With r2SCAN+rVV10, we obtain for Pbca-ZrO₂ (antipolar orthorhombic polymorph) (epitaxial constraint: polar phase (111), biaxial strain +1%, orientation chosen by lowest energy for this phase) a cell volume per cation of 34.13 Å3 and a mean in-plane stress (tensile positive) of 4.7 GPa.
With r2SCAN, we obtain for polar orthorhombic (Pca21) Hf0.75Zr0.25O2 with uncompensated vacancies on 4.69% of the O sites (stress-free, one quasi-random Hf24Zr8O61 cell) (remark: not checked against measurements) a calculated band gap (counting any defect levels) of 1.1 eV.
With PBE0-D3(BJ)//ωB97X-D3(BJ), we obtain for gaseous TiH⁺ (triplet, cation of: titanium monohydride) (remark: the singlet is spin-contaminated, so the true gap is probably about twice this) a triplet-to-singlet electronic energy change of 0.52 eV.
Calculations on an O atom (bonded to 2 Ga and 1 Zn at 1.83 to 1.86 Å) in a-InGaZnO₄ (low density, 5.53 g/cc) (defect-free, melt-quenched sample 8) with r2SCAN with semicore states (remark: such values missed their lab check; a learned potential made the glass) yield a ¹⁷O NMR quadrupolar coupling parameter C_Q of 4.87 MHz.
Calculations on an unsupported (10-10) nanosheet of 6 cation layers taken from the wurtzite polymorph of AlN (P6_3mc) (2×1 slab model with a 31 Å² cross section, 2 NH₃ added to each of its two faces) with r2SCAN+rVV10 (remark: not checked against measurements) yield a cation Bader charge averaged over cation layer 1 on both sides (layer 1 = outermost) of 2.42 e, a cation Bader charge averaged over cation layer 2 on both sides (layer 1 = outermost) of 2.42 e and a cation Bader charge averaged over cation layer 3 on both sides (layer 1 = outermost) of 2.42 e.
With DD-RSH-CAM, we obtain for interstitial K in MgO (space group Fm-3m) (remark: a lower state may be missing; this method missed its lab check) a highest stable charge state of 1 e and a lowest thermodynamically stable charge state of 0.00 e.
With r2SCAN+rVV10, we obtain for Cd adatom on freestanding h-BN monolayer with one B vacancy and 3 O substituents on its rim (at the top of the penetration barrier) a distance from the sheet's mid-plane of 0.04 Å, a QTAIM charge of Cd of 0.76 e, a Hirshfeld atomic spin moment, Cd of 0.00 Bohr magnetons, a N↑ − N↓ of 0 Bohr magnetons, a shortest Cd–B interatomic distance of 2.07 Å and a shortest Cd–O interatomic distance of 2.13 Å.
Calculations on the Σ9 (110)/(-7-78)[1-10] asymmetric tilt grain boundary in bcc Mo with PBEsol (remark: the same calculation in r2SCAN missed its lab check) yield a grain boundary formation energy of 2.215 J/m^2.
With RPBE on r2SCAN geometries, we obtain for Ag-site Ta at the energy barrier top for 1/6[11-2] shear on (111) in Ag (space group Fm-3m) (remark: not checked against measurements) a segregation energy at the site closest to the fault plane (negative = bound) of 0.075 eV and a ΔE_seg (most favorable site near the fault, negative = segregation favored) of 0.003 eV.
Calculations on F in place of one Ti atom 1.0 Å below the Si-terminated C54-TiSi2(111) surface (axes a < b < c, F relaxes off the site) with rev-vdW-DF2 (remark: this method missed its lab check on pure metals; the clean surface is partly reconstructed) yield an E_f(F_Ti) vs. HF(g) − 0.5 H₂(g) and solid Ti of 1.32 eV and an E_seg (vs. equivalent site 4.7 Å deep, negative when this site is preferred) of -2.99 eV.
With harmonic transition-state theory on RPBE//rev-vdW-DF2, we obtain for Si₂Cl₆* → 2 SiCl₃* on the Si-terminated IrSi(011) surface (b < a < c) (remark: only an estimate, as no saddle converged; the reactant is unbound in this method, so this means little) a decadic logarithm of the forward rate coefficient in s⁻¹ at 200 °C of 0.4, a decadic logarithm of the forward rate coefficient in s⁻¹ at 300 °C of 2.5 and a decadic logarithm of the forward rate coefficient in s⁻¹ at 400 °C of 4.0.
With r2SCAN + defect scattering theory, we obtain for off-center C_Si in Ru₂Si (space group Pnma) (remark: not checked against measurements) an orientationally averaged specific residual resistivity (dilute limit) of 20.8 μΩ cm per at.%, a dρ_0,a/dc (c → 0) of 26.3 μΩ cm per at.%, a dρ_0,b/dc (c → 0) of 12.0 μΩ cm per at.% and a dilute-limit defect resistivity per at.% for current along c of 24.2 μΩ cm per at.%.
Calculations on interstitial Fe in C (space group Fd-3m) (charge -2) with PBEsol (remark: from a small supercell, whose images affect the defect strongly) yield a distance between Fe and its 7th closest C neighbour of 1.84 Å, a bond-stretching force constant k between Fe and its 7th closest C atom of 18.9 eV/Å², a distance from Fe to each of its 8th through 9th closest C neighbors of 2.03 Å and a bond-stretching force constant k between Fe and its 8th through 9th closest C atoms of 5.7 eV/Å².
With r2SCAN+rVV10, we obtain for SiH2(NMe2)2 adsorbed on Ir(111), with a quarter layer of O in fcc hollows (2×2) (intact molecule, surface coverage 0.98 nm^-2) (remark: at best metastable, as a reacted form is lower in r2SCAN+rVV10) a surface deformation energy of 0.07 eV, a molecular deformation energy on adsorption of 0.60 eV, a ΔE_int of the deformed adsorbate and slab of -2.49 eV and an E_ads,nl (nonlocal dispersion part of the adsorption energy) of -0.72 eV.
Calculations on the gas-phase dissociation Te(tBu)F → Te(tBu) + F with PBE0-D3(BJ)//ωB97X-D3(BJ) (remark: not checked against measurements) yield a bond dissociation energy at 0 K of 3.52 eV.
With harmonic transition-state theory on optB88-vdW//rev-vdW-DF2, we obtain for SiCl₂(a) → SiCl(a) + Cl(a) on the Si-terminated (112) face of the tetragonal polymorph of WSi₂ (remark: the same calculation in rev-vdW-DF2 missed its lab check on barriers) a decadic logarithm of the forward rate coefficient in s⁻¹ at 200 °C of 9.1, a decadic logarithm of the forward rate coefficient in s⁻¹ at 300 °C of 9.7, a decadic logarithm of the forward rate coefficient in s⁻¹ at 400 °C of 10.1, a log10 of the site-normalized backward rate constant in s⁻¹ at unit coverages, 300 °C of 7.4 and a log10 γ at 300 °C, γ = reaction probability per gas-surface collision of 0.0.
With ωB97X-D3(BJ), we obtain for the exchange reaction GeH₄(g) + AlCl₃(g) → GeH₃Cl(g) + AlHCl₂(g) a 298 K reaction entropy at 1 bar of 21.9 J/(mol K) and a reaction zero-point energy change ΔE_ZPE of 0.1 kJ/mol.
With r2SCAN+rVV10, we obtain for acetic acid adsorbed on bare Si0.5Ge0.5(100), with buckled dimers (p(2×2)) (intact molecule, surface coverage 0.82 nm^-2) (remark: one random arrangement of the alloy) a shortest adsorbate–surface O–Si distance of 1.81 Å, a largest adsorption-induced change in C-O bond length of -0.069 Å, a largest adsorption-induced change in O-H bond length of 0.064 Å and a largest Δd(C-C) on adsorption of -0.016 Å.
With harmonic transition-state theory on optB88-vdW//rev-vdW-DF2, we obtain for the reaction MoCl* + H* → Mo* + HCl* on Si-terminated Mo₅Si₃(110) (remark: the same calculation in rev-vdW-DF2 missed its lab check on barriers; the saddle is mainly another motion than the bond's breaking) a 200 °C forward rate constant per site at unit coverages, log10(k/s⁻¹) of -12.8, a 300 °C forward rate constant per site at unit coverages, log10(k/s⁻¹) of -8.1, a 400 °C forward rate constant per site at unit coverages, log10(k/s⁻¹) of -4.7 and a log10 of the site-normalized backward rate constant in s⁻¹ at unit coverages, 300 °C of 12.8.
Calculations on a Ga atom (bonded to 4 O at 1.77 to 1.93 Å; 5.9 Å from the defect's centre; 2.2 Å into the amorphous InGaZnO4 from the interface) at C on O's site with added H (charge +3; 0.3 Å into the amorphous InGaZnO4 from the interface) in a stack of amorphous Al2O3 on amorphous InGaZnO4 with r2SCAN ΔSCF on HSE06 geometries (remark: atoms' shifts narrowly missed their lab check; one small model of the interface; includes a wider rearrangement of the stack; atoms move off their sites; a lower structure may be missing) yield a ΔBE(Ga 2p) vs. the interior mean of defect-free amorphous InGaZnO₄ of 0.07 eV.
Calculations on V_O containing one H in a-In₂O₃ (site mean) with HISS (remark: a learned potential made the glass; not checked against measurements) yield a reaction energy of H₂ gas with the vacancy to fill it, per H atom, charge 0 empty and +1 filled, Fermi level at the conduction band edge (CBM), negative if favorable of -0.63 eV and a reaction energy of H₂ gas with the vacancy to fill it, per H atom, charge +2 empty and +1 filled, Fermi level at the conduction band edge (CBM), negative if favorable of -0.21 eV.
Calculations on a C atom (in CO; bonded to O, and to N and Si of the surface) of reacted CO (turned into CH2NO (with NH2 from the slab, on Si)) on Si(100)-(2×1) with every dimer capped by one NH₂ and one H, the NH₂ groups aligned on one side of the row (coverage 0.85 × 10¹⁴ cm⁻²) with r2SCAN ΔSCF on r2SCAN+rVV10 geometries (remark: not checked against measurements; other products may be lower; less sure, as electrons probably drifted into a level that the hole pulls down) yield a C 1s core-level shift with respect to O-bound C in gaseous CO of -5.33 eV and a core-hole screening part of the C 1s CLS relative to C bonded to O in an isolated CO molecule of -4.71 eV.
With r2SCAN+rVV10, we obtain for Cu single atom + V_S(top) in free-standing 1T-TiS₂ monolayer (at the top of the penetration barrier) (remark: the spin state depends on the k-mesh) a Hirshfeld atomic spin moment, Cu of 0.03 Bohr magnetons and a N↑ − N↓ of 0.91 Bohr magnetons.
Calculations on the gas-phase dissociative electron attachment e⁻ + AlH2(OSiMe3) → AlH2 + OSiMe3⁻ with PBE0-D3(BJ)//ωB97X-D3(BJ) (remark: not checked against measurements) yield a 0 K thermochemical limit for the reaction of 2.77 eV.
Calculations on interstitial Ta in monoclinic HfO2 (space group P21/c) (charge +2, spin 1/2, about C1 symmetry, nucleus: Ta with 7 O at 2.07 to 2.39 Å and 2 Hf at 2.54 to 2.76 Å, part of the defect and with the most spin) with PBEsol on HSE06 geometries (remark: transition-metal guests' couplings missed their lab check; the orbital term is left out, and may be large; the isotropic part lacks core polarization) yield a ¹⁸¹Ta anisotropic hyperfine parameter b (A∥ = a + 2b) of 65.4 MHz.
With rev-vdW-DF2, we obtain for CH₃CHCHC/TiN(100) with mixed N/Ti termination a Bader net charge Q_ads of -0.60 e, an adsorbate-induced work function change, one adsorbate per 1.07 nm² of 0.40 eV and a highest unscaled harmonic adsorbate frequency ω_max of 2972 cm^-1.
With r2SCAN with semicore states, we obtain for an O atom (bonded to 3 In and 1 Zn at 2.07 to 2.31 Å) in amorphous oxide with a metal composition of In:Ga:Zn = 3:1:2 (defect-free, melt-quenched sample 2) (remark: such values missed their lab check; a learned potential made the glass; the sign means little, as η is near 1) a ¹⁷O NMR quadrupolar coupling parameter C_Q of -2.51 MHz.
With RPBE, we obtain for Co on the Si site in epsilon-CoSi (remark: not checked against measurements) a lowest principal value of the force dipole tensor (positive when it dilates the crystal) of 0.7 eV, an intermediate principal elastic dipole component (sign convention: positive = expansive) of 0.7 eV and a largest eigenvalue of the defect force-dipole tensor (positive when the defect expands the lattice) of 5.8 eV.
With scalar-relativistic Hartree-Fock, we obtain for an isolated system of one neutral silver atom and one neutral mercury atom (ΔE = E_pair − ΣE_atom, lowest electronic state identified) (remark: not checked against measurements) a potential energy of interaction with the atoms 0.9 Å apart of 489.9 eV, a potential energy of interaction with the atoms 1 Å apart of 313.8 eV, a potential energy of interaction with the atoms 1.1 Å apart of 205.1 eV, a potential energy of interaction with the atoms 1.2 Å apart of 135.4 eV, a potential energy of interaction with the atoms 1.3 Å apart of 91.23 eV and a potential energy of interaction with the atoms 1.4 Å apart of 61.64 eV.
Calculations on Re-for-Ru substitution in amorphous Ru₅₀Ta₅₀ (mean of the per-site values) with RPBE on r2SCAN geometries (remark: not checked against measurements; a learned potential made the glass; only 2 sites gave a value) yield a substitutional defect formation energy (bulk Re and bulk Ru reservoirs) of 0.38 eV.
With CCSD(T)//ωB97X-D3(BJ), we obtain for the ionizing collision of an electron with a free ReOCl₃ molecule producing ReCl₃ + O⁺ + 2e (remark: not checked against measurements; some of this molecule's thresholds have a large triples correction) a 0 K thermochemical limit for the reaction of 19.79 eV.
Calculations on V_O in a-In-Ga-Zn-O (In:Ga:Zn = 2:3:1) (average of 4 O sites with 2 In, 1 Ga and 1 Zn as nearest neighbors) with HSE06 (remark: a learned potential made the glass; probably too shallow; leaves out levels buried in the valence band; some of its traps are shallow in r2SCAN, and may ionise in a larger cell) yield a filled Kohn-Sham defect level relative to the conduction band minimum, charge 0 of -1.27 eV.